Computed values

Cs2Ag2UTe4 (No. 12) | r²SCAN+rVV10 | Nv at 300 K: 3.7e+19 cm⁻³ | valence-band separation Ev1 − Ev2 within the VBM spin channel: 0.33 eV | energy spacing ΔE between the α- and β-spin valence-band tops: 0.17 eV